Simulation summary

Q: What does r2SCAN give for monoclinic rhodium iridium antimonide (RhIrSb₆) (C2/m, #12)?
A: The shear modulus is 64 GPa and the E-modulus is 159 GPa.

Task: estimate the r2SCAN+rVV10 result for HgGa2Te2 (P-6m2).
Answer: bulk modulus K 22 GPa

Q: What does r2SCAN give for triclinic Ag₃Cu₃P₂S₈ (P1, #1)?
A: The lattice thermal conductivity along [001] at 300 K obtained by solving the BTE with r2SCAN force constants is 0.63 W/(m·K).

Task: estimate the HSE06 result for monoclinic Mg₂Ge₅N₈ (P2₁/m, #11).
Answer: theoretical minimum direct energy gap 3.26 eV and theoretical band gap in the presence of spin-orbit coupling 3.26 eV

Task: estimate the a fit to the RPA's screening (on r2SCAN's bands) result for orthorhombic MgAl₂SiN₄ (Pmn2₁, #31).
Answer: inverse screening length μ 1.39 Å⁻¹

Q: What does r2SCAN give for tetragonal bismuth oxytelluride (I4/mmm, #139)?
A: The formation energy is -0.95 eV atom⁻¹.

Q: What does r2SCAN+rVV10 give for monoclinic Ag₂Ti₂VO₆(PO₄) (P2₁, #4)?
A: The formation energy is -2.40 eV atom⁻¹.

Task: estimate the AMSET (on r2SCAN's bands) result for rhombohedral ordered In₀.₅Ga₀.₅S (R3m, #160) (wavelength: 355, thickness: 2000, diameter: 50, bias: 3, gap: HSE06, bands: semilocal).
Answer: electron mobility in the photodiode 265.3 cm2/V·s and μ_p in the photodiode 19.3 cm2/V·s

Task: estimate the Meep, on r2SCAN+U with the gap of HSE06 result for monoclinic Ti₃Ta₂V₄WO₂₀ (Cm, #8).
Answer: WGP extinction ratio at 193 nm 37.2 dB and transmission of the wire grid at 193 nm 25 %

Task: estimate the r2SCAN result for the (1 1 0) surface of monoclinic Bi₂O₂(SO₄) (C2/c, #15).
Answer: γ_surf 0.45 J/m2

Task: estimate the PBEsol result for cubic Ti-Re-Os compound Ti₂ReOs (Fm3̄m, #225).
Answer: net magnetic moment μ 0.00 Bohr magnetons per atom

Task: estimate the vdW-DF-cx result for orthorhombic YSiH (Cmcm, #63).
Answer: net magnetic moment μ 0.00 Bohr magnetons per atom

Task: estimate the an optimally tuned hybrid (PBE-based, with a spin-orbit correction) result for orthorhombic lanthanum aluminium oxide (Imma, #74).
Answer: min. direct gap minus E_g (optimally tuned hybrid DFT) 0.03 eV

Q: What does r2SCAN give for monoclinic indium tin oxide (In₈Sn₂O₁₅) (C2/c, #15) (wavelength: 633, thickness: 10)?
A: The smallest principal value of ħω_p is 2.95 eV, the second-largest principal plasma energy ħω_p as a fraction of the largest is 0.96, the optical transmission window width above the lowest-energy plasmon is 3.05 eV, the optical reflectivity at a wavelength of 633 nm is 1 %, the Q_LSP (−ε′/ε″) at 633 nm is 0.00 and the CIE L* is 17.

Task: estimate the r2SCAN result for Ca7O6S (R-3).
Answer: bulk modulus K 101 GPa

Task: estimate the r2SCAN+U result for orthorhombic yttrium copper oxide (YCuO₃) (Pnma, #62).
Answer: bulk modulus K 187 GPa